Calculated properties

YPt2CuAl (I-4m2, #119); DFT-r2SCAN; 3p-projected electron count per Al site in the occupied bands: 2.2; occupied Al 3p band centre relative to E_F: -3.98 eV
MgIrCl6 (C2, #5); r²SCAN+rVV10; 5d-projected electron count per Ir site in the occupied bands: 7.1; occupied Ir 5d band centre relative to E_F: -3.02 eV; 3p-projected electron count per Cl site in the occupied bands: 5.4; occupied Cl 3p band centre relative to E_F: -2.80 eV
PaCo5P2 (Immm, #71); DFT-r2SCAN; 6d-projected electron count per Pa site in the occupied bands: 3.4; occupied Pa 6d band centre relative to E_F: -3.55 eV; 5f-projected electron count per Pa site in the occupied bands: 1.7; occupied Pa 5f band centre relative to E_F: -1.59 eV; 3d-projected electron count per Co site in the occupied bands: 7.9; occupied Co 3d band centre relative to E_F: -2.11 eV
Nb4Cr3Ru (Pmmm); DFT-r2SCAN; 4d-projected electron count per Nb site in the occupied bands: 4.2; occupied Nb 4d band centre relative to E_F: -2.41 eV; 3d-projected electron count per Cr site in the occupied bands: 5.1; occupied Cr 3d band centre relative to E_F: -1.59 eV; 4d-projected electron count per Ru site in the occupied bands: 7.2; occupied Ru 4d band centre relative to E_F: -3.21 eV